Calculated properties

Crystal; Space group; System; Method; Remark; Result
Co + Pb system (two neutral atoms in free space); -; lowest potential curve found, separated-atom asymptote set to zero; scalar-relativistic MP2; "not checked against measurements; lacks spin-orbit coupling, which matters here"; "E_int at R = 1 Å 189.3 eV; E_int at R = 1.1 Å 121.4 eV; E_int at R = 1.2 Å 78.17 eV"
CH2COH(a) → CHCOH(a) + H(a) on the Ni(111) facet; -; -; optB88-vdW//rev-vdW-DF2; "the same calculation in rev-vdW-DF2 missed its lab check; the saddle is mainly another motion than the bond's breaking"; Ea from the adsorbed reactant 0.28 eV
a-SiO2 slab with 4.1 surface OH per nm²; -; "bis(ethylbenzene)molybdenum adsorbed on a full inhibitor layer of (dimethylamino)trimethylsilane (bound by SiMe3(NMe2) + H* → SiC3H9* + C2H7N; 2.8 per nm²), less one molecule per cell,, in-plane cell area 1.45 nm²"; transition-state theory on ωB97M-V//r²SCAN+rVV10; "not checked against measurements; one patch of a glass that a learned potential made; the slab has a lower form; with estimated vibrations"; "Arrhenius desorption activation energy of the intact molecule at 250 °C 0.88 eV; 150 °C rate constant for desorption as the intact molecule, as log10(k/s⁻¹) 8.0; 250 °C rate constant for desorption as the intact molecule, as log10(k/s⁻¹) 10.0; 350 °C rate constant for desorption as the intact molecule, as log10(k/s⁻¹) 11.3"
diamond cubic Si; -; Zn-Cu pair (Zn_Si–Cu_i), charge 0, spin 1/2, about Cs symmetry, nucleus: Cu with 1 Zn at 2.32 Å and 7 Si at 2.52 to 2.89 Å, part of the defect, 2.53 Å from the atom with the most spin; HSE06; "transition-metal guests' couplings missed their lab check; much of the isotropic part may be the PAW potential's error; the orbital term is left out, and may be large"; "smallest-magnitude principal value of the ⁶³Cu hyperfine tensor -59.7 MHz; principal copper-63 hyperfine component of intermediate magnitude -83.1 MHz; largest-magnitude principal ⁶³Cu HFCC -143 MHz; core-shell contribution to the ⁶³Cu isotropic HFCC -11.6 MHz"
LaIrIn2; Cmcm, #63; geometry optimized at the r²SCAN level, axis convention a < c < b; PBEsol + Boltzmann transport with a constant mean free path; not checked against measurements; "transverse Lorentz-force magnetoresistance Δρ/ρ (mean over three axes, B × MFP = 100 T nm) 1.6 %; transverse Lorentz-force magnetoresistance Δρ/ρ (mean over three axes, B × MFP = 1000 T nm) 41 %; ordinary (orbital) longitudinal magnetoresistance averaged over three axes at a field–mean-free-path product of 100 T nm 0.63 %; ordinary (orbital) longitudinal magnetoresistance averaged over three axes at a field–mean-free-path product of 1000 T nm 16 %"
a-HfO2 slab with 6.7 surface OH per nm²; -; reaction O-H* + PH2(tBu) → O-PH(tBu)* + H2 (PH2(tBu) = (tert-butyl)phosphine), in-plane cell area 1.19 nm²; ωB97M-V//r²SCAN+rVV10; "not checked against measurements; one patch of a glass that a learned potential made"; overall reaction energy, separated reactants to separated products (annealed surface) -0.50 eV
amorphous InGaZnO4 of low density (4.75 g/cm³); -; Zn atom (bonded to 4 O at 1.91 to 2.07 Å), defect-free, quenched sample 4; LAK on r²SCAN geometries; "such values missed their lab check; a learned potential made the glass"; ⁶⁷Zn quadrupolar coupling constant C_Q 21.5 MHz
Nb on W's site in free-standing monolayer 2H-WTe2; -; -; HSE06; "depends on the cell's size; such values missed their lab check"; "ε(+/0) − Ev -0.18 eV; Ec − ε(+/0) 1.70 eV; Fermi-level position of the +1/0 charge-state transition, with the vacuum level as zero -5.17 eV; ε(0/-) − Ev 0.43 eV; Ec − ε(0/-) 1.10 eV; Fermi-level position of the 0/-1 charge-state transition, with the vacuum level as zero -4.57 eV"
nitrogen incorporated in place of oxygen in an amorphous In-Ga-O network (In-to-Ga ratio of 1 to 5); -; at the oxygen site bound to gallium at 1.83 and 1.85 Å and to indium at 2.13 Å before defect formation; HSE06 (relaxed in HSE06); "a learned potential made the glass; not checked against measurements, and a related check on crystals missed; one site in one model"; "Ec − ε(+/0) 1.78 eV; Ec − ε(0/-) 1.09 eV; ε(+/-) − Ev 1.88 eV; ε(+/0) − Ev 1.54 eV; ε(0/-) − Ev 2.23 eV"
oxidation of the Si–Si bond in the silicon cluster model SiH(SiH3)2–SiH3 by aqueous peracetic acid; -; microsolvated by 3 additional waters, 1 mol/L etchant, concerted oxidation; ωB97M-V/C-PCM//B3LYP-D4; this method missed its lab check; "relative Gibbs energy of the pre-reactive complex (25 °C, separated reactants as zero) 31.9 kJ/mol; Gibbs energy of the transition state relative to the separated reactants (2 Si-O bonds form, Si-Si breaks, O-O breaks and 2 H transfers, 25 °C) 121.2 kJ/mol; Gibbs free energy of the product complex relative to the separated reactants at 25 °C -449.2 kJ/mol"
gas-phase reaction Te(NH2)2 → Te(NH2) + NH2; -; -; r²SCAN-D4//PBE0-D3(BJ); not checked against measurements; BDE at 298 K 215.4 kJ/mol
Al_W substitutional defect in amorphous W36Si14N50; -; site-averaged; r2SCAN; "not checked against measurements; a learned potential made the glass; only 1 site gave a value; sites were chosen for an easy hop of the host's atom"; "attractive interaction energy with a neighbouring W vacancy (negative if repulsive) 0.50 eV; Ea(vacancy hop) − Ea(W self-hop), from barrier difference minus vacancy binding -0.89 eV"